## WC-type tungsten mononitride
r2SCAN+rVV10+SOC results
density of states within about 0.4 eV of the Fermi energy: 0.514 states/eV per atom

## anti-CdI2-type dititanium monoxide, point defect As_Ti, 1 in 18
OFR2 results
density of states within about 0.4 eV of the Fermi energy: 0.486 states/eV per atom

## BaSO4 (Pnma), (001) surface, 3.6 Å film
r2SCAN+D3(BJ)-ATM results
surface energy per unit area: 0.50 J m-2

## TlCNS (Pbcm, #57), (0 1 0) slab, 6.7 Å film
PET-MAD-S 1.6 (machine-learned potential) results
surface energy per unit area: 0.17 J m-2

## Ge2STe (Pmc21, #26), free-standing 2D crystal, 2 layers
HSE06 results
calculated lowest direct band-gap energy E_dir: 1.267 eV

## PdAg2GaF6 (P-1, #2)
HSE06 results
calculated VBM–CBM gap: 0.00 eV

## KCrSeTe (R3m, #160), (11-20) slab, 7.9 Å film
r2SCAN+rVV10 results
magnetic moment per atom: 0.75 μ_B/atom

## NpRu2Si2 (I4/mmm, #139)
PBEsol results
magnetic moment per atom: 0.68 μ_B/atom

## plumbic oxide (PbO2) (Pnma, #62), point defect Al_Pb, 1 in 8
r2SCAN results
energy of substitution: -2.78 eV

## Fe3As (Pm-3n, #223), point defect Al_As, 1 in 8
SCAN+rVV10 results
density of states within about 0.4 eV of the Fermi energy: 0.479 states/eV per atom
degree of spin polarisation around E_F: -49.48 %
largest single-site spin moment (m_max): 2.596 μ_B

## TaTi2C2Si (P-3m1, #164), neutral point defect Ti_Si, 48-atom cell
r2SCAN+SOC results
density of states within about 0.4 eV of the Fermi energy: 0.321 states/eV per atom

## MgZn3La4Sn4 (C2/m, #12)
r2SCAN results
heat of formation: -0.60 eV per atom